DFT results

At the DFT (r2SCAN) level, the tetragonal SrSc$_4$Zn$_5$(110) surface (P4/mmm, no. 123) (4.8 Å thin film) shows an avg. NN distance r$_{NN}$ of 2.766 Å, a film thickness (nucleus to nucleus) of 3.472 Å and a smallest interatomic separation of 2.660 Å.
At the DFT (r2SCAN) level, the tetragonal rubidium copper trichloride(100) surface (I4/mcm, no. 140) (10.5 Å thin film) shows an avg. NN distance r$_{NN}$ of 2.462 Å, a film thickness (nucleus to nucleus) of 10.13 Å and a smallest interatomic separation of 2.174 Å.